First-principles data

BiPd (P63/mmc), (11-20) face, 13.0 Å thick film by PET-OMAD-S (machine-learned potential) => surface energy 0.79 J/m²
NaHg2 (P6/mmm), (10-10) face, 17.9 Å thick film by LDA (remark: doubtful: it includes the strain energy of another functional's geometry) => surface energy 0.75 J/m²
L12 hafnium trialuminide, (111) face, 11.7 Å thick film by PBEsol => surface energy 1.17 J/m²
Y2HfSiO7 (Cm), (010) face, 4.6 Å thick film by MACE-MPA-0 (machine-learned potential) => surface energy 1.35 J/m²
ZrTiSi4 (F222), (110) surface, 8.5 Å film by r2SCAN (remark: doubtful: it includes the strain energy of another functional's geometry) => surface energy 2.06 J/m²
BaFeCoAs2 (I-4m2), (100) face, 7.8 Å thick film by PBE (remark: doubtful) => surface energy 1.06 J/m²
ordered AlP0.6As0.4 (Imm2), (100) face, 7.9 Å thick film by MACE-MPA-0 (machine-learned potential) => surface energy 0.74 J/m²
rutile titanium dioxide (P42/mnm), (101) face, 5.0 Å thick film by SevenNet-l3i5 (machine-learned potential) => surface energy 0.73 J/m² [expt.: TiO2 (rutile, P42/mnm): mean surface energy = 2.2 J/m² (surface enthalpy)]
SrMgScCd (P4mm), (110) face, 10.4 Å thick film by PW91 (remark: doubtful: it includes the strain energy of another functional's geometry) => surface energy 0.62 J/m²
Ti2MnCo (P4/mmm), (110) face, 6.3 Å thick film by MACE-MPA-0 (machine-learned potential) => surface energy 2.29 J/m²
GaAl5P2As4 (Cm), (010) face, 12.0 Å thick film by MACE-MPA-0+D3(BJ) (machine-learned potential) => surface energy 0.99 J/m²
LaCu2Si2 (I4/mmm), (100) face, 8.3 Å thick film by PBE => surface energy 1.43 J/m²
LiMgAs (P4/nmm), (100) face, 11.8 Å thick film by rev-vdW-DF2 (remark: doubtful: it includes the strain energy of another functional's geometry) => surface energy 0.96 J/m²
hafnium germanate (HfGeO4) (Cmmm), (100) face, 9.9 Å thick film by r2SCAN => surface energy 1.21 J/m²
Li2AgCd (F-43m), (100) face, 6.9 Å thick film by PBEsol => surface energy 0.83 J/m²
ScGaAlN3 (P3m1), (11-20) face, 7.6 Å thick film by PBE => surface energy 2.27 J/m²
Al3AsSb2 (Imm2), (010) face, 12.7 Å thick film by LDA => surface energy 0.71 J/m²
face-centered cubic palladium, (111) face, 4.5 Å thick film by PET-OMAD-S (machine-learned potential) => surface energy 1.58 J/m² [expt.: Pd (fcc, Fm-3m): mean surface energy = 2.1 J/m²]
Nb2V2CN3 (Imm2), (100) face, 7.2 Å thick film by PBEsol => surface energy 3.14 J/m²
FeCo2 (P-3m1), (0001) face, 12.1 Å thick film by PBE+D2 (remark: doubtful: it includes the strain energy of another functional's geometry) => surface energy 3.03 J/m²
BaSnGe2 (Cmcm), (001) face, 10.4 Å thick film by revPBE+D3(BJ) => surface energy 0.65 J/m²
Sc3CoC4 (Immm), (100) face, 3.4 Å thick film by PBEsol => surface energy 2.08 J/m²
TaWMo2 (Fm-3m), (110) face, 9.0 Å thick film by EAM (force field) => surface energy 2.29 J/m²
alpha-molybdenum diboride (P6/mmm), (11-20) face, 4.5 Å thick film by r2SCAN => surface energy 2.32 J/m²
InAlO3 (Cc), (010) surface, 9.1 Å film by RPBE (remark: doubtful: it includes the strain energy of another functional's geometry) => surface energy 1.09 J/m²
Ta2NbSi6 (C222), (001) face, 13.2 Å thick film by r2SCAN (remark: doubtful: it includes the strain energy of another functional's geometry) => surface energy 2.56 J/m²
fluorite-type Al2Cu, (110) face, 6.1 Å thick film by LDA (remark: doubtful: it includes the strain energy of another functional's geometry) => surface energy 1.51 J/m²
Li3Ag (P63/mmc), (0001) face, 4.6 Å thick film by PET-OMAD-S (machine-learned potential) => surface energy 0.60 J/m²
germanium carbide (GeC) (R-3m), (11-20) face, 9.8 Å thick film by PBE => surface energy 1.30 J/m²
FeTeS (Pmn21), (010) face, 14.6 Å thick film by r2SCAN (remark: doubtful) => surface energy 1.41 J/m²
fcc gold, (311) face, 3.7 Å thick film by PBEsol => surface energy 1.23 J/m² [expt.: Au (Fm-3m): mean surface energy = 1.35 J/m² (solid-vapor)]
wurtzite indium arsenide (P63mc), (10-10) face, 15.1 Å thick film by LDA (remark: doubtful: it includes the strain energy of another functional's geometry) => surface energy 0.54 J/m² [expt.: InAs (F-43m): surface energy = 0.43 J/m² (single crystal, (110) face, indentation)]